{"compound": "amorphous In-Zn-O with In:Zn = 5:1", "system": "O atom (bonded to 3 In; 3.28 Å from the defect) at an O vacancy (charge 0; the missing O was bonded to 4 In; nearest metals In at 1.9 Å, In at 1.9 Å, In at 2.3 Å, In at 2.4 Å and In at 3.8 Å)", "method": "DFT-r2SCAN", "remark": "such values missed their lab check; a learned potential made the glass; it may ionize in a larger cell", "quadrupole coupling C_Q of ¹⁷O [MHz]": 4.16, "field-gradient asymmetry η": 0.30}
{"compound": "gaseous RuH(iPr-amd)(CO)2", "system": "name: dicarbonyl(N,N'-diisopropylacetamidinato)hydridoruthenium", "method": "G0W0@ωB97X-D3(BJ)//ωB97X-D3(BJ)", "remark": "not checked against measurements", "binding energy of occupied level 19 (counted from the highest, with levels of like energy grouped) [eV]": 15.6, "binding energy of occupied level 20 (counted from the highest, with levels of like energy grouped) [eV]": 16.2, "binding energy of occupied level 21 (counted from the highest, with levels of like energy grouped) [eV]": 16.8, "binding energy of occupied level 22 (counted from the highest, with levels of like energy grouped) [eV]": 17.4, "binding energy of occupied level 23 (counted from the highest, with levels of like energy grouped) [eV]": 18.5, "binding energy of occupied level 24 (counted from the highest, with levels of like energy grouped) [eV]": 18.7}
{"compound": "aqueous cleavage of the Ga-O bond of Ga(OH)2(H2O)-OSn(OH)3 (a cluster model of an oxide of In, Ga, Zn or Sn, such as IGZO or ITO) by water", "system": "hydrolyzed in pure water, 3 more waters included explicitly", "method": "ωB97M-V/SMD//B3LYP-D4", "remark": "this method missed its lab check; the metal has fewer neighbors than in many solids, so may react far more easily than its film; the metal may hold too few waters; ωB97M-V's barriers on metals are below measured ones; forms with a further bridge, which can be much lower, were left out", "Gibbs energy barrier at 25 °C (largest rise from the reactants or any minimum reached first) [kJ/mol]": 33.4, "log10 of the Eyring rate per bond in s⁻¹ (25 °C, in pure water)": 6.9}
{"compound": "amorphous HfO2 on amorphous Al2O3", "system": "O atom (bonded to 4 Al at 1.84 to 1.90 Å; 4.4 Å from the defect's centre; 3.5 Å into the amorphous Al2O3 from the interface) at an O vacancy (charge +2; 5.1 Å into the amorphous Al2O3 from the interface) in a stack", "method": "PBEsol ΔSCF on HSE06 geometries", "remark": "atoms' shifts narrowly missed their lab check; one small model of the interface; includes a wider rearrangement of the stack", "core-level O 1s binding-energy shift (relative to the mean line inside the amorphous Al2O3 without the defect) [eV]": 1.97, "initial-state part of the O 1s shift (relative to the mean line inside the amorphous Al2O3 without the defect) [eV]": 1.80, "final-state (screening) part of the O 1s shift (relative to the mean line inside the amorphous Al2O3 without the defect) [eV]": 0.17}
{"compound": "hydroxylated (-111) face of monoclinic-phase HfO2 with singly coordinated OH at 2.3 nm⁻² and bridging OH at 2.3 nm⁻²", "system": "band of the bend of OH bonded to two Hf (the 6th highest in wavenumber of 7 such; 2 modes per cell) at the reacting site before the step O-H* + O-Hf(OH)3* → (O)2Hf(OH)2* + H2O (earlier: HfCl4 binds at O-H and loses Cl as HCl, then H2O replaces the grafted group's Cl with OH, releasing HCl (three times)), 1.3 nm² surface cell", "method": "r²SCAN+rVV10", "remark": "such values missed their lab check in r2SCAN+rVV10", "harmonic wavenumber of the band's lowest mode [cm-1]": 620, "harmonic wavenumber of the band's highest mode [cm-1]": 641}
{"compound": "cubic Y2O3", "space_group": "Ia-3", "system": "aluminum-on-yttrium substitution complexed with a calcium-on-yttrium substitution (AlY–CaY), charge 0, spin 1/2, on the Y site with 6 O at a mean 2.28 Å and the Y site with 6 O at a mean 2.28 Å, about C1 symmetry, nucleus: Y with 6 O at 2.22 to 2.40 Å, 2.22 Å from the atom with the most spin", "method": "DD-PBE0 on HSE06 geometries", "remark": "a lower, rearranged state exists; the isotropic part lacks core polarization", "isotropic ⁸⁹Y hyperfine coupling a [MHz]": 9.35, "axial ⁸⁹Y hyperfine coupling b (A∥ = a + 2b) [MHz]": 0.22}
{"compound": "solid Zn(C8H14NO)2 (C8H14NO has SMILES CCCN=C(C)C=C(C)[O-])", "system": "molecular lattice, space group C2, primitive-cell Z = 2", "method": "r²SCAN+rVV10//rev-vdW-DF2", "remark": "the same calculation in rev-vdW-DF2 missed its lab check on differences between like compounds; melting and decomposition are ignored", "log10 of the vapor pressure in Pa (25 °C)": -6.6, "log10 of the vapor pressure in Pa (125 °C)": -0.3, "log10 of the vapor pressure in Pa (175 °C)": 1.8, "log10 of the vapor pressure in Pa (225 °C)": 3.5, "sublimation temperature at a vapor pressure of 1 Torr [K]": 456}
{"compound": "CH3O(ads) on Ti5Si3(0001), mixed Si–Ti termination", "system": "supercell area of 1.44 nm²", "method": "rev-vdW-DF2", "remark": "the program warned about an electronic state", "work function (0.7 per nm²) [eV]": 4.14, "mean Bader charge per adsorbate (0.7 per nm²) [e]": -0.71, "work function (2.8 per nm²) [eV]": 3.38, "work function (3.5 per nm²) [eV]": 3.36, "work function (4.2 per nm²) [eV]": 3.35, "mean Bader charge per adsorbate (4.2 per nm²) [e]": -0.63}